First-principles data

[r2SCAN] hexagonal tantalum disilicide, single gallium impurity atom (remark: it replaces Si): dissolution energy at saturation = 0.08 eV, solute relaxation volume = 2.7 Å³ per solute atom
[r2SCAN] hexagonal Mn3Sn (space group P63/mmc), dilute Zr solute (remark: it replaces Mn): dissolution energy at saturation = 0.64 eV, solute relaxation volume = 9.5 Å³ per solute atom, impurity moment μ_imp = 0.5 μ_B
[r2SCAN] FeIr3 (space group Pm-3m), dilute Mo solute (remark: it replaces Fe): dissolution energy at saturation = -0.31 eV, solute relaxation volume = 3.2 Å³ per solute atom, impurity moment μ_imp = 0.1 μ_B
[r2SCAN] Sr11In7 (space group Fm-3m), dilute Al solute (remark: it replaces In): dissolution energy at saturation = 0.03 eV, solute relaxation volume = -7.9 Å³ per solute atom
[r2SCAN] cubic Laves phase lanthanum dialuminide, single antimony impurity atom (remark: it replaces Al): dissolution energy at saturation = 1.45 eV, solute relaxation volume = 9.4 Å³ per solute atom
[r2SCAN] Hf2TiN2 (space group C2/m), single copper impurity atom (remark: it replaces Ti): dissolution energy at saturation = 2.12 eV, solute relaxation volume = -1.2 Å³ per solute atom
[r2SCAN] Heusler Co2MnSi, single platinum impurity atom (remark: it replaces Co): dissolution energy at saturation = 0.38 eV, solute relaxation volume = 8.3 Å³ per solute atom, impurity moment μ_imp = 0.2 μ_B
[r2SCAN] A15 Nb3Ge (space group Pm-3n), dilute S solute (remark: it replaces Ge): dissolution energy at saturation = 1.16 eV, solute relaxation volume = -3.9 Å³ per solute atom
[r2SCAN] Re3As7 (space group Im-3m), single copper impurity atom (remark: it replaces As): dissolution energy at saturation = -1.08 eV, solute relaxation volume = -8.0 Å³ per solute atom
[r2SCAN] V2B3 (space group Cmcm), dilute substitutional Ba impurity at the vanadium site: dissolution energy at saturation = 11.52 eV, solute relaxation volume = 14.9 Å³ per solute atom
[r2SCAN] CaZnGe (space group P63/mmc), single iron impurity atom (remark: it replaces Zn): dissolution energy at saturation = 0.81 eV, solute relaxation volume = -0.3 Å³ per solute atom, impurity moment μ_imp = 2.9 μ_B
[r2SCAN] Pd7Se2 (space group P21/c), single gallium impurity atom (remark: it replaces Se): dissolution energy at saturation = 0.24 eV, solute relaxation volume = -3.2 Å³ per solute atom